| Formula | Space group | Theory | Result |
|---|---|---|---|
| parkerite-type Rh₃Bi₂S₂ | - | r²SCAN | surface energy of the most stable facet and termination 0.20 J m⁻²; Φ (lowest-energy face, lowest-energy termination) 4.56 eV |
| monoclinic Zr₃AsTe₃ | P2₁/m | r²SCAN+rVV10 | surface energy of the most stable facet and termination 0.40 J m⁻²; Φ (lowest-energy face, lowest-energy termination) 4.42 eV |
| monoclinic V₆SiC₃ | P2₁/m | r²SCAN | surface energy of the most stable facet and termination 2.32 J m⁻²; Φ (lowest-energy face, lowest-energy termination) 4.30 eV |
| tetragonal Sr-Sn compound Sr₅Sn₃ | I4/mcm | r²SCAN | surface energy of the most stable facet and termination 0.58 J m⁻² |
| tetragonal Pd-Cu-Sn compound Pd₆CuSn₂ | P4₂/mnm | r²SCAN | surface energy of the most stable facet and termination 1.15 J m⁻²; Φ (lowest-energy face, lowest-energy termination) 4.68 eV |
| Sc6O | P-31m | r²SCAN | surface energy of the most stable facet and termination 1.22 J m⁻²; Φ (lowest-energy face, lowest-energy termination) 3.26 eV |
| orthorhombic Fe-Co compound Fe₃Co₅ | Cmmm | r²SCAN | surface energy of the most stable facet and termination 2.35 J m⁻²; Φ (lowest-energy face, lowest-energy termination) 4.75 eV |
| orthorhombic La-Ni-Zn-Al compound LaNi₂ZnAl₄ | Immm | r²SCAN | surface energy of the most stable facet and termination 1.22 J m⁻²; Φ (lowest-energy face, lowest-energy termination) 2.21 eV |
| LaMn2GeN | Cmcm | r²SCAN+rVV10 | surface energy of the most stable facet and termination 1.35 J m⁻² |
| rhombohedral Sc₂CO | R3̄m | r²SCAN | surface energy of the most stable facet and termination 1.29 J m⁻²; Φ (lowest-energy face, lowest-energy termination) 3.30 eV |
| orthorhombic yttrium gallium silicide (Y₃GaSi₃) | Imm2 | r²SCAN | surface energy of the most stable facet and termination 1.04 J m⁻²; Φ (lowest-energy face, lowest-energy termination) 3.69 eV |
| tetragonal Cu-Au-Sn compound CuAuSn | I4/mmm | r²SCAN | surface energy of the most stable facet and termination 0.66 J m⁻²; Φ (lowest-energy face, lowest-energy termination) 4.23 eV |
| hexagonal Sc-Zn-In compound ScZnIn | P6₃mc | r²SCAN | surface energy of the most stable facet and termination 1.02 J m⁻²; Φ (lowest-energy face, lowest-energy termination) 4.38 eV |
| orthorhombic scandium cobalt boride (ScCoB₂) | Pnma | r²SCAN | surface energy of the most stable facet and termination 2.28 J m⁻²; Φ (lowest-energy face, lowest-energy termination) 2.80 eV |
| tetragonal La-Rh-In compound La₂Rh₂In | P4/mbm | r²SCAN | surface energy of the most stable facet and termination 0.60 J m⁻²; Φ (lowest-energy face, lowest-energy termination) 2.75 eV |
| monoclinic yttrium iron carbide (Y₂FeC₂) | C2/m | r²SCAN+rVV10 | surface energy of the most stable facet and termination 1.28 J m⁻²; Φ (lowest-energy face, lowest-energy termination) 2.78 eV |